Relaxed structures from a DFT study of As on N's site next to Li on Ga's site in GaN (P63mc)

They can include metastable forms, forms that only their symmetry keeps from distorting, and reference structures, such as a clean host or a free molecule. Many lattices were held, and may come from another functional. Learned potentials proposed many of the starting structures, and made any amorphous part.

A supercell with the defect (1 As, 77 Ga, 1 Li and 77 N atoms, charge -2), relaxed in r2SCAN:
156
Lattice="11.1438 -2.7574 5.1846 -1.592 -8.2721 10.3692 6.3679 -5.5148 -10.3692" pbc="T T T"
N 7.959 -6.429 -8.421
Ga 6.36 -7.348 -7.795
N 6.353 -7.35 -5.863
N 9.578 -7.362 -5.858
N 4.757 -4.611 -5.863
N 12.734 -7.346 -5.809
Ga 6.377 -9.164 -5.171
Ga 9.555 -9.178 -5.167
Ga 7.965 -6.468 -5.209
Ga 4.783 -6.429 -5.182
Ga 11.135 -6.427 -5.173
N 15.912 -9.198 -3.259
N 7.962 -6.594 -3.342
N 6.226 -3.598 -3.343
N 6.35 -9.207 -3.227
N 9.575 -9.215 -3.223
N 12.743 -9.19 -3.238
N 4.775 -6.432 -3.23
N 11.143 -6.432 -3.224
Li 7.962 -4.592 -3.23
N 3.149 -3.68 -3.229
Ga 4.773 -10.111 -2.593
Ga 7.96 -10.093 -2.6
Ga 11.156 -10.117 -2.595
Ga 14.328 -10.11 -2.594
Ga 15.908 -7.364 -2.611
Ga 6.403 -7.33 -2.602
Ga 9.517 -7.335 -2.599
Ga 12.725 -7.347 -2.591
Ga 4.802 -4.572 -2.604
As 7.962 -4.596 -0.974
N 6.36 -12.867 -0.641
N 4.752 -10.139 -0.641
N 7.957 -10.117 -0.641
N 11.173 -10.139 -0.642
N 14.331 -10.11 -0.64
N 3.178 -7.353 -0.638
N 6.325 -7.427 -0.638
N 9.591 -7.434 -0.634
N 12.738 -7.356 -0.637
N 4.683 -4.59 -0.636
N 11.242 -4.589 -0.631
N 3.168 -1.832 -0.64
Ga 4.765 -11.962 0.005
Ga 11.159 -11.965 -0.006
Ga 7.948 -11.943 -0.001
Ga 14.332 -11.947 -0.001
Ga 6.344 -9.23 -0.009
Ga 9.58 -9.239 -0.005
Ga 12.742 -9.19 0
Ga 4.783 -6.427 -0.006
Ga 11.135 -6.43 -0.008
Ga 14.335 -6.44 0.007
Ga 3.128 -3.677 -0.004
Ga 1.586 -0.914 0.001
Ga 7.96 -6.604 0.06
Ga 6.22 -3.596 0.059
N 9.545 -14.699 1.939
N 11.149 -11.955 1.945
N 7.957 -11.947 1.948
N 3.193 -9.189 1.944
N 6.366 -9.202 1.94
N 9.564 -9.208 1.95
N 4.773 -11.955 1.952
N 14.323 -11.948 1.954
N 12.733 -9.199 1.955
N 7.953 -6.487 2.01
N 1.596 -6.429 1.956
N 4.775 -6.434 1.958
N 11.129 -6.436 1.955
N 3.167 -3.678 1.95
N 6.323 -3.655 2.011
N 9.589 -3.66 2.013
Ga 7.955 -4.602 2.531
Ga 6.368 -12.866 2.607
Ga 9.554 -12.868 2.579
Ga 12.736 -12.871 2.591
Ga 4.778 -10.11 2.581
Ga 7.961 -10.104 2.581
Ga 11.149 -10.122 2.598
Ga 14.338 -10.104 2.592
Ga 3.183 -7.354 2.592
Ga 6.349 -7.374 2.614
Ga 9.559 -7.374 2.611
Ga 12.723 -7.356 2.587
Ga 1.583 -4.592 2.601
Ga 4.751 -4.6 2.614
Ga 11.167 -4.603 2.607
Ga 3.187 -1.839 2.579
Ga 6.356 -1.819 2.612
N 6.373 -12.864 4.549
N 9.575 -12.879 4.512
N 12.735 -12.867 4.542
N 1.64 -10.115 4.548
N 4.79 -10.088 4.512
N 7.965 -10.085 4.513
N 11.141 -10.117 4.55
N 12.695 -7.362 4.541
N 3.188 -7.348 4.545
N 7.951 -4.602 4.514
N 14.317 -15.625 4.558
N 6.358 -7.361 4.562
N 9.547 -7.359 4.558
N 1.596 -4.582 4.551
N 4.769 -4.602 4.562
N 11.145 -4.602 4.557
Ga 12.728 -14.7 5.191
Ga 11.14 -11.956 5.199
Ga 4.741 -11.932 5.159
Ga 7.997 -11.928 5.163
Ga 14.323 -11.947 5.179
Ga 3.212 -9.19 5.199
Ga 6.375 -9.206 5.198
Ga 9.548 -9.198 5.203
Ga 12.731 -9.194 5.187
Ga 1.604 -6.42 5.187
Ga 4.776 -6.438 5.198
Ga 7.952 -6.434 5.175
Ga 11.127 -6.44 5.191
Ga 6.369 -3.679 5.173
Ga 9.537 -3.687 5.161
N 8.107 -11.869 7.03
N 12.733 -14.704 7.136
N 11.182 -11.952 7.144
N 3.18 -9.16 7.144
N 6.376 -9.201 7.146
N 9.569 -9.162 7.147
N 1.591 -6.422 7.138
N 4.788 -6.442 7.146
N 7.959 -6.431 7.133
N 11.145 -6.427 7.135
Ga 12.751 -12.868 7.783
Ga 9.528 -12.844 7.771
Ga 4.777 -10.151 7.768
Ga 7.972 -10.152 7.773
Ga 1.608 -10.115 7.77
Ga 11.141 -10.114 7.774
Ga 6.376 -7.373 7.777
Ga 0.005 -7.349 7.774
Ga 3.183 -7.34 7.777
Ga 9.554 -7.343 7.778
N 11.166 -10.099 9.734
N 4.731 -10.04 9.733
N 8.018 -10.041 9.739
N 6.381 -7.363 9.732
N 3.171 -7.322 9.729
N 9.57 -7.319 9.73
Ga 8.111 -11.869 10.431
Ga 11.206 -11.944 10.372
Ga 3.158 -9.155 10.359
Ga 6.375 -9.212 10.363
Ga 9.587 -9.148 10.37
N 11.157 -11.944 12.329
N 6.366 -9.196 12.327
N 9.555 -9.19 12.327
Ga 7.964 -10.097 12.978
